{"formula": "orthorhombic Rh6Ga5", "sg": "Immm, no. 71", "xc": "r²SCAN", "shear modulus of elasticity [GPa]": 87, "Young's modulus E [GPa]": 228}
{"formula": "orthorhombic trilithium hexafluoroaluminate", "xc": "r²SCAN", "shear modulus of elasticity [GPa]": 39, "Young's modulus E [GPa]": 97}
{"formula": "tetragonal MnCo3Ga4", "sg": "I4/mmm, no. 139", "xc": "r²SCAN", "shear modulus of elasticity [GPa]": 63, "Young's modulus E [GPa]": 163}
{"formula": "cubic Na3PSe4", "sg": "I-43m", "xc": "r²SCAN+rVV10", "shear modulus of elasticity [GPa]": 7, "Young's modulus E [GPa]": 20}
{"formula": "cubic CsAlO2 (cesium aluminate)", "sg": "Fd-3m, no. 227", "xc": "r²SCAN", "shear modulus of elasticity [GPa]": 53, "Young's modulus E [GPa]": 135}
{"formula": "Sc2Zr2Co2In5", "sg": "P2/m", "xc": "r²SCAN", "shear modulus of elasticity [GPa]": 49, "Young's modulus E [GPa]": 123}
{"formula": "monoclinic Al4SiO8", "sg": "C2/m, no. 12", "xc": "r²SCAN", "shear modulus of elasticity [GPa]": 119, "Young's modulus E [GPa]": 300}
{"formula": "orthorhombic HfWN2", "sg": "Pnma, no. 62", "xc": "r²SCAN", "shear modulus of elasticity [GPa]": 175, "Young's modulus E [GPa]": 443}